Simulation summary

With HSEsol, we obtain for BeAl4GeN6 (space group P21) a volume per atom of 9.8 Å3/atom.

With DFT-r2SCAN, we obtain for rhombohedral Rb3LaIrO6 (space group R-3c, No. 167) a weighted surface energy of the Wulff shape of 0.43 J/m^2, a proportion of the equilibrium particle surface occupied by the dominant facet type of 69 %, an equilibrium crystal shape (ECS) flatness of 1, an equilibrium crystal shape (ECS) elongation of 2.83, a Wadell sphericity of the Wulff polyhedron of 0.82 and a nanoparticle formation energy (size 5 nm) of -1.775 eV atom⁻¹.

With DFT-r2SCAN, we obtain for tetragonal La2NiAg2 (space group I4/mmm, No. 139) a bulk modulus of 66 GPa.

Calculations on rhombohedral Pb2Sb3O9Br (space group R-3, No. 148) with HSE06+D3 yield a volume per atom of 16.4 Å3/atom.

With the study of a defect (r2SCAN+rVV10, against HSE06's band edges, with one trapped carrier's self-interaction removed), we obtain for aluminum on the silicon site in monoclinic Zn2SnSiN4 (space group Pc, No. 7) a defect formation energy at mid-gap under the most favorable growth conditions of 0.89 eV.

With RPA, on RPBE's structures, we obtain for a fluorite-type NiSi2(111) slab (sites: 1) a ΔE_H* (RPA) of -0.20 eV, a RPA adsorption energy of CO of 0.32 eV and an atomic hydrogen adsorption energy minus CO adsorption energy within the random-phase approximation (RPA) of -0.51 eV.

Calculations on monoclinic TaTeCl3 (space group P2/c, No. 13) with DFT-r2SCAN yield a density ρ of 4.80 g/cm^3, an energy relative to competing phases of 22 meV atom⁻¹ and a cohesive energy (E_coh) of 4.06 eV atom⁻¹.

Calculations on orthorhombic NiTeO3 (space group Pnma, No. 62) with r2SCAN+U yield a shear modulus G of 66 GPa and a Young's modulus of 166 GPa.

Calculations on rhombohedral RbInTeSe (space group R3m, No. 160) (elements: metals) with r2SCAN+rVV10 yield a formation energy of the most stable exchange antisite pair of 2.28 eV.

Calculations on Ta12Nb3Hg3N7 (space group P-31m) with DFT-r2SCAN yield a formation enthalpy of -0.83 eV atom⁻¹.

Calculations on a rhombohedral Cs2NaYBr6(01-12) slab (space group R-3m, No. 166) with DFT-r2SCAN yield a valence band maximum below the vacuum level of 6.34 eV.

With DFT-PBEsol, we obtain for NiPt3Si4 (space group Pm) a net magnetic moment μ of 0.00 μB/atom.